Computed values

formula  symmetry  system  method  remark  result  experiment
CsNdS2  R-3m  (11-20) surface, 6.3 Å film  PBEsol  -  total magnetic moment per atom 0.75 μ_B/atom  -
InAl4PSb4(100)  I-4  t_film = 14.4 Å  r2SCAN  -  E_vac − E_VBM 5.14 eV  -
Sc6ZnCd4Si  Amm2  -  r2SCAN  -  density of states N(E) averaged over approximately EF ± 0.4 eV 0.722 states/eV per atom; Sc6Zn5Si–Sc6Cd5Si mixing energy (Cmmm endmembers as reference) 18.54 meV atom⁻¹  -
Zr4NiSn  P4/mcc  -  r2SCAN  -  unit cell dimension a 6.692 Å; c 5.593 Å  -
tantalum diselenide  Cm  I replacing Se (I_Se) (site 1 of 2), 1 of 24 replaced  HSE06+D3(BJ)  doubtful: the cell isn't fully relaxed  density of states N(E) averaged over approximately EF ± 0.4 eV 0.371 states/eV per atom  -
LaZnAl  Imm2  neutral Zn on the La site (Zn_La) (site 1 of 2), vs. pure elements, 24 atoms/cell  r²SCAN+D3(BJ)-ATM  -  E_form 2.22 eV  -
GeBi4Te7  P-3m1  Y replacing Bi (Y_Bi) (site 2 of 2), 1 of 16 replaced  MACE-MPA-0 (machine-learned potential)  doubtful: it includes the strain energy of another functional's geometry  ΔE_sub -2.73 eV  -
PtAu5Ag4  P4/mmm  Cd replacing Ag (Cd_Ag) (site 1 of 2), 1 of 16 replaced  r²SCAN+rVV10  -  density of states N(E) averaged over approximately EF ± 0.4 eV 0.342 states/eV per atom  -
Ca2Zn3Ga4Si  C222  Li replacing Ga (Li_Ga) (site 2 of 3), 1 of 12 replaced  HSE06  -  density of states N(E) averaged over approximately EF ± 0.4 eV 0.243 states/eV per atom  -
Ru4FeAl5(110)  P4/mmm  t_film = 4.2 Å  HSE06  doubtful: it includes the strain energy of another functional's geometry  E_surf 2.36 J/m²  -
Pb3Sn2S2Te3(010)  Cm  t_film = 4.4 Å  HSE06  -  calculated lowest direct band-gap energy E_dir 1.760 eV  -
MgZr2Mo(110)  P4/mmm  t_film = 4.8 Å  r²SCAN+SOC  -  workfunction 3.83 eV  -
zinc(II) selenide(010)  Pmmn  t_film = 18.4 Å  HSE06  -  electron affinity (EA) 3.69 eV  ZnSe (cubic, F-43m): electron affinity = 4.09 eV
Zr2PdAl2(100)  P4/mbm  t_film = 19.4 Å  r2SCAN  -  average distance from each atom to its closest neighbor 2.625 Å; geometric slab thickness excluding atomic radii 18.35 Å; shortest interatomic distance 2.457 Å  -
zirconium monochloride  P-3m1  nanosheet, layer count 2  rVV10  -  workfunction 4.68 eV  -
La2PtPdP2  P-6m2  neutral La vacancy (V_La), vs. pure elements, 24 atoms/cell  PBEsol  -  E_form 4.69 eV  -
lithium orthotantalate  C2/m  neutral O vacancy (V_O) (next to 5 Li and 1 Ta), vs. pure elements, 48 atoms/cell  r2SCAN  -  E_form 6.23 eV  -
V3Ru(110)  Fm-3m  t_film = 10.4 Å  LDA  -  workfunction 4.86 eV  -
K2CaSn2S4(100)  C2/m  t_film = 13.0 Å  PBEsol  -  electron affinity (EA) 2.98 eV  -
HfTa4VC4  R-3m  neutral vanadium vacancy (Vac_V), cell size N_atoms = 40  r²SCAN+D3(BJ)-ATM+SOC  -  density of states N(E) averaged over approximately EF ± 0.4 eV 0.294 states/eV per atom  -
Ti2RuCoSi2(100)  Pmn21  t_film = 7.6 Å  HSE06  doubtful: it includes the strain energy of another functional's geometry  E_surf 2.72 J/m²  -
Sc2Pd3Al  P-3m1  neutral Al on the Pd site (Al_Pd) (next to 1 Al, 6 Pd and 7 Sc), vs. pure elements, 48 atoms/cell  r2SCAN  -  E_form 0.90 eV  -
Y2ZnAl  P4/mmm  neutral Y on the Al site (Y_Al), cell size N_atoms = 32  vdW-DF2  -  density of states N(E) averaged over approximately EF ± 0.4 eV 0.881 states/eV per atom  -
Zr5Rh4Cu(110)  P4/mmm  t_film = 7.0 Å  AM05  -  workfunction 3.32 eV  -
GeSi4C  Imm2  neutral C vacancy (V_C), cell size N_atoms = 30  PBEsol  -  density of states N(E) averaged over approximately EF ± 0.4 eV 0.190 states/eV per atom  -
MgWPd6  P4/mmm  neutral Pd-on-W antisite, 32-atom cell  HSE06  -  density of states N(E) averaged over approximately EF ± 0.4 eV 0.357 states/eV per atom  -
L12 Ni3Fe  -  Pd replacing Fe (Pd_Fe), 1 of 8 replaced  PBEsol+SOC  -  density of states N(E) averaged over approximately EF ± 0.4 eV 0.970 states/eV per atom; total magnetic moment per cell 33.96 μB; max. atomic spin moment ms 2.871 μB; largest magnitude of the atomic orbital moment μL 0.056 μB  -
InAl3As4  P-4m2  neutral Al vacancy (site 1 of 3), 32-atom cell, from the pure elements  r2SCAN  -  E_form 4.39 eV  -
Mg4Rh2PtAu(10-10)  R-3m  t_film = 5.1 Å  BEEF-vdW  -  workfunction 4.15 eV  -
zirconium diboride  P-3m1  Mo replacing Zr (Mo_Zr), 1 of 18 replaced  LDA  doubtful: it includes the strain energy of another functional's geometry  ΔE_sub 2.40 eV  -
Sr2Pt3GaSi4  P-4m2  neutral Ga on the Si site (Ga_Si) (site 2 of 3), vs. pure elements, 30 atoms/cell  TM  doubtful: it includes the strain energy of another functional's geometry  E_form 0.23 eV  -
HfPt2Cu  -  (100) film, about 8 Å thick ({110} on the underlying tetragonal axes)  PBEsol  -  unit cell dimension a 3.961 Å; b-axis length 7.747 Å; average distance from each atom to its closest neighbor 2.726 Å; geometric thickness (center to center of the outermost atoms) 6.058 Å  -